First-principles data

At the r2SCAN level, a Zn atom (bonded to 4 O; 2.73 Å from the defect) at an O vacancy holding one H (charge -1; as H on metal; the missing O was bonded to 2 In and 1 Zn; nearest metals In at 1.8 Å, In at 1.8 Å, Zn at 2.0 Å, Ga at 3.0 Å and Ga at 3.4 Å) in non-crystalline InGaZnO$_4$ formed by cooling at 3 kelvin per picosecond (remark: such values missed their lab check; a learned potential made the glass; metals trap two of the electrons, and in HSE06 such forms are almost never as stable as charge +1) shows a ⁶⁷Zn NQCC (C_Q) of 34.6 MHz and an EFG asymmetry parameter η of 0.62.